Computed values

compound	space group	case	functional	result
Rh<sub>3</sub>CuAl<sub>2</sub>	#123	neutral Cu-on-Rh antisite defect (Cu<sub>Rh</sub>) (8-fold site), 24-site supercell	DFT (PBEsol)	N(E) within ~0.4 eV of E<sub>F</sub> 0.454 states/eV per atom
TiNiAg	#107	(110) face, 11.2 Å thin film	r2SCAN meta-GGA	N(E) within ~0.2 eV of E<sub>F</sub> 0.573 states/eV per atom
Au<sub>2</sub>Ag<sub>6</sub>Sb	#71	(010) face, 13.0 Å thin film	r2SCAN meta-GGA	average nearest-neighbor distance 2.840 angstrom; film thickness measured between the outermost atomic centers 11.53 angstrom; shortest interatomic distance d<sub>min</sub> 2.791 angstrom
cubic CuCr<sub>2</sub>O<sub>4</sub>	-	neutral vacancy on the O sublattice (V<sub>O</sub>), 28-site supercell	DFT (PBEsol)	N(E) within ~0.4 eV of E<sub>F</sub> 0.539 states/eV per atom; spin polarization around the Fermi energy 91.40 %; net spin magnetization integrated over the cell 22 μB; maximum atom-resolved spin moment 2.447 μB
CaRu<sub>2</sub>Ga<sub>5</sub>	#12	-	HISS	calculated electronic band gap 0.00 eV
Sc2VC2	C2/c	-	DFT (PBEsol)	lowest optical phonon frequency at Γ (imaginary shown as negative) 143.7 cm-1
KNaTeBr6	P312	(11-20) surface, 11.0 Å film	r2SCAN meta-GGA	IP 6.34 eV
Pt<sub>5</sub>Ag<sub>3</sub>	#8	neutral O interstitial (O<sub>i</sub>), Pt-rich case, periodic cell with 32 atoms	r2SCAN meta-GGA	defect formation enthalpy ΔH<sub>f</sub> 1.29 eV